Computed values

CoPdSn₂ [P-3m1] was studied in PBEsol, where its mean ρ_0 × λ over crystal directions equals 9.303 10⁻¹⁶ Ω m², its basal-plane ρλ equals 7.299 10⁻¹⁶ Ω m², its ρλ along the c-axis equals 20.62 10⁻¹⁶ Ω m², its polycrystalline Poisson's ratio ν (Hill average) equals 0.340, its polycrystalline longitudinal sound velocity equals 4.573 km s⁻¹ and its shear sound speed (polycrystalline) equals 2.253 km s⁻¹.
ScIn3AlN5 [R3m] (+3% uniaxial strain along [1-100]) was studied in SevenNet-l3i5 (machine-learned potential), where its average volume per atom equals 14.9 A^3/atom.
Within MS1, Ni₂PdS₄ [Cmmm] (at p = 12 GPa) is found to have a mean density of states in a window of roughly ±0.2 eV centred on E_F of 0.467 states/eV per atom.
Within rev-vdW-DF2, Co₂Pt₈ZnCd [I4/mmm] (at p = 10 GPa) is found to have a magnetic moment of 0.43 μ_B/atom.
Ba₂V₂Se₂OF₂ [I4/mmm] (uniaxial strain ∥ [100]: +0.75%) was studied in HSE06 (remark: not the ground state), where its average volume per atom equals 19.5 A^3/atom.
Within MACE-MPA-0+D3(BJ) (machine-learned potential), HfZrBr₈ [P2] is found to have an average volume per atom of 32.0 A^3/atom.
Ba₂Sr₂As₂O [I4/mmm] was studied in HSE06, where its calculated electronic band gap equals 1.19 eV.
Within vdW-DF3-opt1, TlSe-type InGaTe₂ [I4/mcm] (+2% (110) biaxial strain) is found to have an E_strain of 4.097 meV/atom and a mean in-plane stress σ_∥ (positive = tensile) of 1.206 GPa.
Ba5SrZrO8 [Immm] was studied in SevenNet-0 (machine-learned potential), where its Hill-averaged shear modulus G_H equals 36.47 GPa, its VRH-averaged elastic modulus E equals 93.48 GPa, its highest Γ-point phonon frequency of the simulation cell equals 515.3 1/cm, its energy of mixing ΔE_mix (reference states: Sr₆ZrO₈ and Ba₆ZrO₈, both in space group Fm-3m) equals 12.72 meV/atom, its polycrystalline Poisson's ratio ν (Hill average) equals 0.282 and its polycrystalline longitudinal sound velocity equals 4.764 km s⁻¹.
Within SevenNet-l3i5 (machine-learned potential), ScAgSSe [R3m] is found to have a lowest optical phonon frequency at Γ (imaginary shown as negative) of 54.28 1/cm.
Within HISS, Rb2NaRhI4Br2 [C2/m] is found to have a calculated electronic band gap of 2.60 eV.
Within rVV10, Te₃SeO₈ [Pm] is found to have a ΔE_f of -1.00 eV per atom.